We ran DFT (PBE) on InGaAl2P4 in R3m and found that its shear modulus (Hill average) is 42.74 GPa, its Young's modulus (Hill average) is 107.6 GPa, its elastic constant C11 is 138.7 GPa, its elastic constant C12 is 45.64 GPa, its elastic constant C13 is 37.39 GPa and its elastic constant C33 is 150.9 GPa.
When the (11-20) surface of BiSb in R3m (4.5 Å film) is calculated with PET-MAD-S 1.6 (machine-learned potential), the surface energy is 0.27 J/m².